1. intermetallic MgNiAl₅ (No. 10): DFT-r2SCAN formation energy per atom -0.2 eV per atom
2. zinc tin phosphide Zn₃Sn₃P₄ (No. 115): r2SCAN+rVV10 formation energy per atom -0.2 eV per atom
3. magnesium platinum molybdenum oxide MgPtMoO₆ (No. 102): DFT-r2SCAN formation energy per atom -1.8 eV per atom
4. hafnium silicide HfSi₃ (No. 63): DFT-r2SCAN formation energy per atom -0.2 eV per atom